With DFT (LDA), we obtain for rhombohedral Sb<sub>2</sub>Se<sub>2</sub>Te (R-3m) ((0001)-plane biaxial strain: +2%) an energy relative to the unstrained cell of 5.511 meV/atom and a mean in-plane stress, positive in tension of 1.648 GPa.